Simulation summary

compound & case & method & remark & log10 of the rate constant of crossing the barrier in s⁻¹ (from the adsorbed state, 25 °C) & log10 of the rate constant of crossing the barrier in s⁻¹ (from the adsorbed state, 250 °C) & log10 of the rate constant of crossing the barrier in s⁻¹ (from the adsorbed state, 600 °C) \\
\hline
α-quartz SiO2(10-10) surface with 7.6 vicinal Si-OH groups per nm² & etch step (*O)Si(OH)3 + H2O(g) + H2O(g) → *OH + H2O(g) + Si(OH)4(g) (H2O breaking the last Si-O back bond, with a second H2O as the proton's relay; once the site has reacted with 2 H2O), 1.31 nm² supercell & transition-state theory on HSE06-D3(BJ)//r2SCAN+rVV10 with a ωB97M-V cluster correction & r2SCAN+rVV10 missed its lab check on barriers; a higher saddle may lie on the way; other bonds change too; the products lie above the transition state & -15.4 & -3.9 & 2.2 \\